Computed values

Q: What does RPBE//r2SCAN+rVV10 give for an inhibitor layer of acetone (bound by acetone → C3H5O* + ½ H2) on bare TiN(100) (1.78 nm² cell) (remark: r2SCAN+rVV10 missed its lab check on layers' densities and losses)?
A: The saturation coverage, until sites run out or further molecules gain over 0.5 eV less than the first is 3.4 molecules per nm².